Computed values

formula	symmetry	system	functional	remark	result
densified vitreous SiO₂	-	one CO molecule, at one cell's lowest site, centred 2.85 Å from the nearest atom of the undisturbed glass, closest contact C to O 2.77 Å	PBE0-D3(BJ) on r2SCAN+rVV10 geometries	not checked against measurements; the glass is a bond-switching model	solution energy (from the free gas, negative if bound) -0.17 eV
niobium subnitride (Nb₂N)	P-31m	Ag-for-Nb substitution (AgNb)	r²SCAN	not checked against measurements	solution energy (against bulk Ag and bulk Nb) 3.29 eV
IrSi	Pnma	N trapped at a vacancy of Si, N next to 4 Ir, host Ir displaced off the lattice sites, including the vacancy's formation, N taken from NH3 with release of H2, removed Si referred to the pure element	RPBE on rescaled r2SCAN geometries	not checked against measurements	solution energy (without zero-point energy) 5.23 eV; solution energy (with zero-point energy from r2SCAN) 4.83 eV
a-TiO₂	-	one He atom, at one cell's lowest site, centred 2.49 Å from the nearest atom of the undisturbed glass, closest contact He to O 2.52 Å	r2SCAN on r2SCAN+rVV10 geometries	not checked against measurements; a learned potential made the glass	solution energy (from the free gas, negative if bound) 0.15 eV
added Cu atom in a-MgAl₂O₄	-	charge +1, Fermi level at mid-gap, mean over cells' lowest sites	HSE06 on r2SCAN geometries	not checked against measurements; a learned potential made the glass	solution energy (against a free Cu atom) -2.19 eV
vanadium metal (V)	Im-3m	interstitial N atom (Nᵢ), most stable site, N next to 6 V, N taken from NH3 with release of H2	PBEsol on rescaled r2SCAN geometries	the same calculation in r2SCAN missed its lab check on heats of solution; run without spin, though r2SCAN would give the crystal moments	solution energy (without zero-point energy) -2.01 eV; solution energy (with zero-point energy from r2SCAN) -2.41 eV
HfN	Fm-3m	interstitial H, most stable site, H next to 4 Hf and 4 N, H taken from H2 gas	RPBE on rescaled r2SCAN geometries	not checked against measurements	solution energy (without zero-point energy) 1.54 eV; solution energy (with zero-point energy from r2SCAN) 1.68 eV
Ta4N5	I4/m	Al on Ta's site, rich limits set by the pure elements or spontaneous vacancies, ignoring other compounds	PBEsol on r2SCAN geometries	not checked against measurements	solution energy (Ta-rich, Al from bulk Al) 0.74 eV; solution energy (N-rich, Al from bulk Al) -2.09 eV
added Sb atom in a-Al₂O₃	-	charge +2, Fermi level at mid-gap, mean over cells' lowest sites	r2SCAN+rVV10 on r2SCAN geometries	not checked against measurements; a learned potential made the glass	solution energy (against bulk Sb) 3.07 eV; solution energy (against a free Sb atom) 0.28 eV
Mo₃Al	Pm-3n	bound O–vacancy pair, with the vacancy on the Mo site,, O next to 1 Al and 3 Mo, including the vacancy's formation, O taken from H2O with release of H2, removed Mo referred to the pure element	PBEsol on rescaled r2SCAN geometries	not checked against measurements	solution energy (without zero-point energy) 3.74 eV; solution energy (with zero-point energy from r2SCAN) 3.51 eV
added Sn atom in a-Ta₅₀C₂₅N₂₅	-	relaxed from the largest voids, mean over sites	r²SCAN	not checked against measurements; a learned potential made the glass; the glass settled further at some sites	solution energy (against bulk Sn) 2.21 eV
Ta2AlC	P63/mmc	interstitial Co	optB86b-vdW on r2SCAN geometries	not checked against measurements	solution energy (against bulk Co) 0.56 eV